According to r²SCAN, GaNiSi in F-43m, cubic has a colour CIELAB (L*) of 65, a colour CIELAB (a*) of 6, a colour CIELAB (b*) of -22 and a colour CIELAB (C*) of 23.

At the r²SCAN level, IrVZr in Amm2, orthorhombic shows a colour CIELAB (L*) of 81, a colour CIELAB (a*) of 0.00, a colour CIELAB (b*) of 3 and a colour CIELAB (C*) of 3.

At the r²SCAN level, GaZnCuPt in F-43m, cubic shows a colour CIELAB (L*) of 78, a colour CIELAB (a*) of 33, a colour CIELAB (b*) of 15 and a colour CIELAB (C*) of 36.

At the r²SCAN level, Mn3Al5 in I4/mmm shows a colour CIELAB (L*) of 80, a colour CIELAB (a*) of -1, a colour CIELAB (b*) of 3 and a colour CIELAB (C*) of 3.

At the r²SCAN level, Ta5Cr4Rh in P4/mmm shows a colour CIELAB (L*) of 79, a colour CIELAB (a*) of -1, a colour CIELAB (b*) of 1 and a colour CIELAB (C*) of 1.

According to r²SCAN, In$_{2}$Ag$_{15}$La$_{2}$ in R-3m, rhombohedral has a colour CIELAB (L*) of 85, a colour CIELAB (a*) of 1, a colour CIELAB (b*) of 10 and a colour CIELAB (C*) of 10.

At the r²SCAN level, UAuGe in P63/mmc shows a colour CIELAB (L*) of 76, a colour CIELAB (a*) of -1, a colour CIELAB (b*) of 5 and a colour CIELAB (C*) of 5.

At the r²SCAN level, Zn$_{2}$Ir$_{4}$ZrMg in P4/mmm, tetragonal shows a colour CIELAB (L*) of 79, a colour CIELAB (a*) of -9, a colour CIELAB (b*) of 5 and a colour CIELAB (C*) of 10.